Computed values

Na3Mn4F12 [Im-3, No. 204] by HSE06 hybrid DFT → maximum absolute local magnetic moment on Mn (atomic-sphere integration) 4.08 μ_B
RaMnCl5 [Cc, No. 9] by HSE06 hybrid DFT → maximum absolute local magnetic moment on Mn (atomic-sphere integration) 3.69 μ_B
Sr2AgF8 [Immm, No. 71] by HSE06 hybrid DFT → maximum absolute local magnetic moment on F (atomic-sphere integration) 0.48 μ_B
Zn2FeSbO6 [P21/m, No. 11] by HSE06 hybrid DFT → maximum absolute local magnetic moment on Fe (atomic-sphere integration) 4.06 μ_B